According to ωB97X-D3(BJ), gaseous Ge(allyl)Cl3⁺ (doublet, cation of: (allyl)trichlorogermane) has a largest Cl-Ge-allyl angle of 129 degrees.